With optB88-vdW//rev-vdW-DF2, we obtain for the reaction CO* → C* + O* on Mo(110) precovered with 2.3 acac per nm² (1.75 nm² cell, acac: acetylacetonate) (remark: the same calculation in rev-vdW-DF2 missed its lab check on clean surfaces' barriers; the layer has a lower arrangement that the search missed; any barrier to entering the layer is left out) an energy of the transition state relative to the gas-phase reactant of -1.15 eV.
With optB88-vdW//rev-vdW-DF2, we obtain for the reaction Ru(dmpd)2* → Ru(CH3C(CH)CHC(CH2)CH3)(dmpd)* + H* on Ru(10-15) precovered with 1.2 dmpd per nm² (1.69 nm² cell, dmpd: 2,4-dimethylpentadienyl) (remark: the same calculation in rev-vdW-DF2 missed its lab check on clean surfaces' barriers) an energy of the transition state relative to the gas-phase reactant of -2.84 eV and an energy of the transition state less that on the clean surface, both relative to the gas of 1.53 eV.
With RPBE//rev-vdW-DF2, we obtain for chd* → cyclo[CH2CHCHCHCHCH]* + H* on Rh(111) at a PF3 precoverage of 3.0 nm⁻² (1.01 nm² cell, chd: 1,3-cyclohexadiene) (remark: any barrier to entering the layer is left out; the saddle is mainly another motion than the bond's breaking) an energy of the transition state relative to the gas-phase reactant of 0.34 eV.
With r2SCAN+rVV10//rev-vdW-DF2, we obtain for N2H4* → 2 NH2* at an Ir(211) surface covered beforehand by 1.6 (EtCp) per square nanometre (cell cross-section 1.82 nm^2) (remark: the same calculation in rev-vdW-DF2 missed its lab check on clean surfaces' barriers; any barrier to entering the layer is left out) an energy of the transition state relative to the gas-phase reactant of -1.62 eV.